First-principles data

r2SCAN+U+rVV10 predicts that Mn3Sn5Br16 (space group Cm) has a magnetic moment of 0.21 μB per atom.

r2SCAN+rVV10 predicts that C2H10ClFeN6O3S2 (space group P-1) has a main component Vzz of the EFG tensor at Fe of -6.75 ×10²¹ V/m², an asymmetry parameter η of the Fe EFG tensor of 0.62, a main component Vzz of the EFG tensor at Cl of 1.27 ×10²¹ V/m², an asymmetry parameter η of the Cl EFG tensor of 0.92, a magnitude of CQ(Cl) of 2.51 MHz and a highest nuclear quadrupole resonance frequency of chlorine of 1.42 MHz.

r²SCAN predicts that Ti6InSb2 (space group P-62m) has an unscreened Drude plasma frequency ħω_p of 1.98 eV, a smallest principal value of unscreened ħω_p of 1.36 eV, a lowest plasmon frequency of 16.48 eV, a −ε′/ε″ (633 nm) of 0.03, a solar-weighted absorptance of an optically thick sample of 44 % and a light transmittance τv of a 10 nm layer of 28 %.

r²SCAN predicts that the 193Ir Mössbauer spectrum of Sc2IrPt (space group P4/mmm) has a δIS (Ir, rel. to Ir metal) of 1.23 mm/s.

r2SCAN+rVV10 predicts that Ti2SbSe2 (space group R-3m) has an average partial charge on titanium by Bader partitioning of 1.50 e, an average partial charge on antimony by Bader partitioning of -1.13 e and an average partial charge on selenium by Bader partitioning of -0.94 e.

r²SCAN gives Sc3PdAl2 (space group P4/mmm) an imaginary part of the interband dielectric function at 3 eV of 11 and an imaginary part of the interband dielectric function at 5 eV of 9.5.

r2SCAN+rVV10 shifted to the HSE06 gap predicts that RbTlRhCl6 (space group P312) has a real part of the refractive index at 589 nm with the electric field perpendicular to c of 0.36 and a refractive index nc at 589 nm of 1.97.

HSE gives BaHf2F10 (space group C2/c) a calculated Eg (direct) of 9.09 eV, a calculated fundamental gap including spin–orbit effects of 9.07 eV and a calculated lowest direct energy gap with spin–orbit effects of 9.07 eV.

r2SCAN+rVV10 gives La6GeBi2Te3 (space group C2/m) a mean energy of the filled germanium 4p states measured from the Fermi level of -1.41 eV, a 6s-projected electron count per Bi site in the occupied bands of 1.5, a mean energy of the filled bismuth 6s states measured from the Fermi level of -10.80 eV, a 6p-projected electron count per Bi site in the occupied bands of 3.7, a mean energy of the filled bismuth 6p states measured from the Fermi level of -2.24 eV and a 5s-projected electron count per Te site in the occupied bands of 1.6.

r²SCAN gives Ca2Zn4Al3 (space group Cmce) a nearest-neighbour Zn–Al distance of 2.61 Å and a nearest-neighbour Ca–Zn distance of 3.08 Å.

r2SCAN+rVV10 gives Cu2MnAlTe4 (space group I-42m) a 3d-projected electron count per Cu site in the occupied bands of 9.8, a mean energy of the filled copper 3d states measured from the Fermi level of -2.23 eV, a 3d-projected electron count per Mn site in the occupied bands of 5.4, a mean energy of the filled manganese 3d states measured from the Fermi level of -3.24 eV, a 3p-projected electron count per Al site in the occupied bands of 1.8 and a 5s-projected electron count per Te site in the occupied bands of 1.7.

r²SCAN gives Ca2Ni6AlSi (space group R-3) a real relative permittivity (n² − k²) at 633 nm of -2.3 and an imaginary permittivity ε″ at 633 nm of 17.

r²SCAN predicts that Ir-193 Moessbauer spectrometry of NbIrSi (space group P2_1/m) has an average Mössbauer isomer shift (IS) referenced to iridium metal of 0.11 mm/s.

r2SCAN+rVV10 predicts that SrCaTe2 (space group P4/mmm) has a volume of 34.6 Å³/atom.

r2SCAN+rVV10 shifted to the HSE06 gap predicts that C10H14O3Se (space group P-1) has a static index of refraction (electronic only) of 1.69, a clamped-ion dielectric permittivity ε(∞) of 2.87, a real refractive index (589 nm) of 1.71, a long-wavelength birefringence of 0.137, a Δn at 589 nm of 0.148 and an Abbe value of 45.

r2SCAN+rVV10 predicts that C9H8ClCoN3O3 (space group Cc) has a hole effective mass mh* at 6° to the [101] axis of 5.0 m_0, a hole effective mass along the b axis of 5.1 m_0 and a hole effective mass mh* at 21° to the [10−1] axis of 44 m_0.